| Crystal | Case | Functional | Remark | Result |
|---|---|---|---|---|
| amorphous oxide of Ga and Zn in the atomic ratio 1:1 | O atom (bonded to 2 Ga and 2 Zn at 1.86 to 2.14 Å), defect-free, melt-quenched sample 4 | r2SCAN | such values missed their lab check; a learned potential made the glass | ¹⁷O quadrupole coupling C_Q (eQV_zz/h) -2.24 MHz; quadrupolar asymmetry parameter η_Q 0.69 |
| amorphous In-Ga-Zn-O (In:Ga:Zn = 1:3:6) | O atom (bonded to 1 Ga and 2 Zn; to 1 Ga and 3 Zn without the defect; 3.26 Å from the defect) at interstitial H (charge -1; as H on metal; nearest metals Zn at 1.7 Å, Zn at 1.7 Å, Ga at 2.9 Å, Zn at 3.1 Å and Ga at 3.4 Å) | LAK on r²SCAN geometries | such values missed their lab check; a learned potential made the glass; usually not the lowest form at this charge | ¹⁷O quadrupole coupling C_Q (eQV_zz/h) 4.41 MHz |
| amorphous In-Ga-Zn oxide (In:Ga:Zn = 1:1:2) | O atom (bonded to 1 In and 3 Zn at 1.96 to 2.22 Å), defect-free, quenched sample 7 | r2SCAN | such values missed their lab check; a learned potential made the glass | ¹⁷O quadrupole coupling C_Q (eQV_zz/h) 2.52 MHz; quadrupolar asymmetry parameter η_Q 0.82 |
| amorphous oxide of In and Ga in the atomic ratio 3:1 | O atom (bonded to 3 In and 1 Ga at 2.12 to 2.23 Å), defect-free, melt-quenched sample 7 | r2SCAN | such values missed their lab check; a learned potential made the glass | ¹⁷O quadrupole coupling C_Q (eQV_zz/h) -2.45 MHz; quadrupolar asymmetry parameter η_Q 0.54 |